Formula  Case  Functional  Nearest nonbonded approach of adsorbate H to surface Ru [Å]  Largest adsorption-induced change in Si-N bond length [Å]  Largest adsorption-induced change in C-N bond length [Å]
trimethyl(pyrrolidino)silane adsorbed on Ru(0001), with a full layer of H in fcc hollows  coverage 0.99 per nm², intact  r2SCAN+rVV10  2.84  0.022  0.010